Calculated properties

With r2SCAN ΔSCF on r2SCAN+rVV10 geometries, we obtain for a Ti atom (bonded to 4 N, and to N of the surface) of intact adsorbed Ti(NMe2)4 on clean (0001) surface of β-Si$_3$N$_4$ (adsorbate coverage of 0.67 per nm²) (remark: not checked against measurements; the surface is metastable, as it has a lower form; at best metastable, as a reacted form is lower; less sure for a transition metal in a compound) an initial-state part of the Ti 2p3/2 shift (relative to Ti bonded to 4 N in gaseous Ti(NMe2)4) of 3.97 eV.

With r2SCAN ΔSCF on r2SCAN+rVV10 geometries, we obtain for a surface Ti atom (bonded to 5 O, and to Cl of the adsorbate; 0.9 Å below the adsorbate-free surface's top heavy atom) beside reacted MoO2Cl2 (split into ClMoO2 (on O and Ti) and Cl (on Ti)) on clean rutile TiO$_2$(110) (adsorbate coverage of 0.87 per nm²) (remark: its lab check passed, but had no case like this; other products may be lower; less sure for a transition metal in a compound) an initial-state part of the Ti 2p3/2 shift (relative to the substrate's own line) of 0.13 eV.